First-principles data

[r2SCAN+rVV10] Pm-3m SrTl(111)/P6_3/mmc Re(0001) stack: W_sep = 2.27 J/m2, shortest interfacial contact distance = 2.91 Å, work function of SrTl minus that of Re = -1.42 eV
[r2SCAN+rVV10] P-4m2 InGaSb2(100) [zincblende (110)]/F-43m AlAs(110) stack: W_sep = 0.760 J/m2, shortest interfacial contact distance = 2.39 Å, dipole potential step across the interface = -0.409 eV
[r2SCAN+rVV10] Fm-3m Co2MnSi(110)/Pm-3m ThTe(110) stack: W_sep = 2.70 J/m2, shortest interfacial contact distance = 2.71 Å, work function of Co2MnSi minus that of ThTe = 2.12 eV
[r2SCAN+rVV10] I4/mmm Ca4Sb2O(001)/I-42d MgGeP2(110) stack: W_sep = 0.654 J/m2, shortest interfacial contact distance = 2.58 Å, dipole potential step across the interface = -0.990 eV
[r2SCAN+rVV10] P63/mmc Ti2AlC(0001) on P63/mmc Ti(0001): W_sep = 4.41 J/m2, shortest interfacial contact distance = 2.68 Å, work function of Ti2AlC minus that of Ti = 0.134 eV
[r2SCAN+rVV10] Pnma NiSi(001)/Pm-3m Ni3Si(110) stack, fit 4: W_sep = 4.54 J/m2, shortest interfacial contact distance = 2.21 Å, work function of NiSi minus that of Ni3Si = 0.140 eV
[r2SCAN+rVV10] Fm-3m Cu(100)/C2/m Ca3V2O8(11-2) stack (remark: this method failed a lab check: work of separation): W_sep = 0.950 J/m2
[r2SCAN+rVV10] Pnma TiB(001) on Fm-3m TiN(100): W_sep = 4.33 J/m2, shortest interfacial contact distance = 1.48 Å, work function of TiB minus that of TiN = 1.05 eV
[r2SCAN+rVV10] Fm-3m CoSi2(111) on P-3m1 Co2AlSi2(0001): W_sep = 3.75 J/m2, shortest interfacial contact distance = 2.25 Å, work function of CoSi2 minus that of Co2AlSi2 = 0.0122 eV
[r2SCAN+rVV10] TiNI homobilayer: work of separation W_sep = 0.275 J/m2, interlayer sliding stiffness = 16.2 GPa/nm, interlayer gap between outermost atomic planes = 3.25 Å
[r2SCAN+rVV10] Im-3m Na(100)/P6/mmm YB2(11-20) stack, fit 3: W_sep = 1.05 J/m2, shortest interfacial contact distance = 2.59 Å, work function of Na minus that of YB2 = -0.328 eV
[r2SCAN+rVV10] Immm CsS(011)/Pna2_1 CdP2(110) stack: W_sep = 0.553 J/m2, shortest interfacial contact distance = 2.63 Å, dipole potential step across the interface = -2.25 eV
[r2SCAN+rVV10] P6_3/mmc Dy(0001)/C2/m TaTe2(20-1) stack: W_sep = 2.48 J/m2, shortest interfacial contact distance = 3.01 Å, work function of Dy minus that of TaTe2 = -1.69 eV
[r2SCAN+rVV10] P2_13 PtAl(111)/Pnma SrZnO2(001) stack (remark: this method failed a lab check: work of separation): W_sep = 2.10 J/m2
[r2SCAN+rVV10] R-3m B(01-12)/I4/mmm Sr4P2O(001) stack: W_sep = 2.07 J/m2, shortest interfacial contact distance = 2.02 Å, dipole potential step across the interface = 1.93 eV
[r2SCAN+rVV10] Fm-3m Rb2Se(110)/Fd-3m MgAl2O4(110) stack: W_sep = 0.856 J/m2, shortest interfacial contact distance = 2.55 Å, dipole potential step across the interface = -2.29 eV
[r2SCAN+rVV10] Pnnm Ti2Se(010)/Fm-3m Cu(111) stack, fit 2: W_sep = 2.61 J/m2, shortest interfacial contact distance = 2.34 Å, work function of Ti2Se minus that of Cu = -1.16 eV
[r2SCAN+rVV10] R-3m CuGaO2(01-12) on F-43m InAs(100), fit 2: W_sep = 0.804 J/m2, shortest interfacial contact distance = 2.19 Å, dipole potential step across the interface = 0.119 eV
[r2SCAN+rVV10] R3m MoS2(0001) on P3121 AlPO4(0001): W_sep = 0.305 J/m2, shortest interfacial contact distance = 2.70 Å, dipole potential step across the interface = -0.741 eV
[r2SCAN+rVV10] C2/m CuAl(001)/I4/mcm Ta2Si(101) stack, fit 2: W_sep = 3.79 J/m2, shortest interfacial contact distance = 2.29 Å, work function of CuAl minus that of Ta2Si = 0.359 eV
[r2SCAN+rVV10] Pnma MoO3(100)/Pnma Cs2S(100) stack: W_sep = 0.940 J/m2, shortest interfacial contact distance = 2.97 Å, dipole potential step across the interface = 4.93 eV
[r2SCAN+rVV10] Fm-3m ScN(100)/I4/mmm Ba2HfS4(001) stack: W_sep = 0.558 J/m2, shortest interfacial contact distance = 2.86 Å, dipole potential step across the interface = 0.412 eV
[r2SCAN+rVV10] Im-3m V(110)/P3_121 IrGe4(0001) stack: W_sep = 3.89 J/m2, shortest interfacial contact distance = 2.44 Å, work function of V minus that of IrGe4 = 0.436 eV
[r2SCAN+rVV10] P63/mmc WSe2(0001) on P-3m1 Nd2O2Se(0001): W_sep = 0.360 J/m2, shortest interfacial contact distance = 3.23 Å, dipole potential step across the interface = 0.0355 eV